ScZn2Ga in P4/mmm
functional: DFT-HSE06
bulk modulus: 80 GPa

RbBaHgBi in F-43m
functional: MACE-MPA-0+D3(BJ) (machine-learned potential)
bulk modulus: 26 GPa

ZnSbI in Cmcm
functional: PET-OMAD-S+D3(BJ) (machine-learned potential)
bulk modulus: 28 GPa

La2NiAgZn in P2_1/m
functional: PET-OMat-S (machine-learned potential)
bulk modulus: 45 GPa

KTlHgSnTe4 in I222
functional: DFT-r2SCAN
bulk modulus: 21 GPa

Sr4IrAu in P4/mmm
functional: PET-OMat-S (machine-learned potential)
bulk modulus: 31 GPa

Pd3Ni2 in C2/c
functional: SevenNet-l3i5 (machine-learned potential)
bulk modulus: 181 GPa

strontium magnesium diphosphate (SrMgP2O7) in C2
functional: DFT-PBEsol
bulk modulus: 97 GPa